First-principles data

half-Heusler MgNiBi by r²SCAN → theoretical density 8.14 g/cc, ΔE vs. competing phases -22 meV/atom, E_coh per atom 3.09 eV atom⁻¹, electronic DOS g(EF) 0.48 per eV per atom
Nd₃IO₇ [C222₁] by r²SCAN → theoretical density 6.54 g/cc, ΔE vs. competing phases 123 meV/atom
La4Pd5Cu2 [P2/m] by r²SCAN → theoretical density 8.27 g/cc, ΔE vs. competing phases 20 meV/atom, E_coh per atom 4.70 eV atom⁻¹, electronic DOS g(EF) 0.50 per eV per atom
Cs2Te4O9 [I-42d] by LAK → theoretical density 4.93 g/cc
ScHf15N8 [Imm2] by r²SCAN → theoretical density 12.76 g/cc, ΔE vs. competing phases 36 meV/atom, E_coh per atom 7.09 eV atom⁻¹, electronic DOS g(EF) 0.40 per eV per atom
As4Se3 [Pnma] by r²SCAN+rVV10 → theoretical density 4.49 g/cc, ΔE vs. competing phases 20 meV/atom, E_coh per atom 2.99 eV atom⁻¹
LuNiO3 [P21/c] by r²SCAN+U → theoretical density 9.10 g/cc, ΔE vs. competing phases -5 meV/atom
Nb₃SiTe₆ [Pnma] by r²SCAN+rVV10 → theoretical density 6.81 g/cc, ΔE vs. competing phases -2 meV/atom, E_coh per atom 4.58 eV atom⁻¹, electronic DOS g(EF) 0.35 per eV per atom; vs measured: density = 6.991 g/cm³ (orthorhombic, single crystal, calculated from X-ray cell)
BaMg₄Ge₂ [Cmmm] by GGA-PBEsol → theoretical density 3.78 g/cc, ΔE vs. competing phases 29 meV/atom, electronic DOS g(EF) 0.32 per eV per atom
K3MnO3 [P21/c] by r²SCAN+U → theoretical density 2.89 g/cc, ΔE vs. competing phases -44 meV/atom
ScPd₁₂B₆ [Cmc2₁] by r²SCAN → theoretical density 9.21 g/cc, ΔE vs. competing phases 136 meV/atom, E_coh per atom 5.01 eV atom⁻¹, electronic DOS g(EF) 0.31 per eV per atom
Nd₅GaSe₄ [I4/m] by r²SCAN+rVV10 → theoretical density 6.83 g/cc, ΔE vs. competing phases 0 meV/atom, electronic DOS g(EF) 0.33 per eV per atom